{"formula": "CuPt-ordered Ga₂AsP", "xc": "perturbation theory (r²SCAN)", "ε_∞ (AMSET input)": 10.3}
{"formula": "Y3AgCuAuTe6", "sg": "P1", "xc": "perturbation theory (r²SCAN)", "ε_∞ (AMSET input)": 9.9}
{"formula": "half-Heusler TaCoSn", "case": "temperature: 300, bands: hse06, carriers: holes, doping: 19", "xc": "perturbation theory (r²SCAN)", "ε_∞ (AMSET input)": 19.4}